{"compound": "[Pb(HPO₄)(H₂O)₄]⁰(aq)", "system": "roughly square pyramidal, singlet, ligand bound by 1 phosphoryl O, protonated at phosphoryl O; ligand, in any protonation state: phosphate", "method": "ωB97M-V/SMD//B3LYP-D4 with no outer waters", "Wiberg bond index between Pb and the ligand's phosphoryl O": 0.42, "lowest Pb–OH2 Wiberg bond index": 0.15, "maximum Pb–OH₂ Wiberg bond index": 0.23}